Simulation summary

Within hybrid DFT (HSE06), the (101̄0) hexagonal PdPtGe surface (P6₃mc) (14.2 Å thick) is found to have a theoretical band gap of 0.0 eV. tetragonal YRhAu₂ (I4̄m2) was studied in hybrid DFT (HSE06), where its theoretical band gap equals 0.0 eV. Within hybrid DFT (HSE06), the (101̄0) hexagonal Ta₂AgAl₃ surface (P6₃/mmc) (13.4 Å thick) is found to have a theoretical band gap of 0.0 eV. the (110) tetragonal MoNi₂Cu surface (P4/mmm) (7.3 Å thick) was studied in DFT (PBEsol), where its theoretical band gap equals 0.0 eV.